DFT results

When SrVSiO5 (space group C2/c) is calculated with r²SCAN+U shifted to the HSE06 gap, the refractive index at 589 nm normal to the bc plane is 1.94, the n (E ∥ b, λ = 589 nm) is 1.97 and the RI at 589 nm (along c) is 2.36.